At the rev-vdW-DF2 level, Rh(100) with adsorbed SiHCl shows a shortest bond from adsorbate Si to surface Rh of 2.28 Å, a shortest bond from adsorbate Cl to surface Rh of 2.53 Å, a Si-H bond length within the adsorbate of 1.50 Å and a Si-Cl bond length within the adsorbate of 2.28 Å.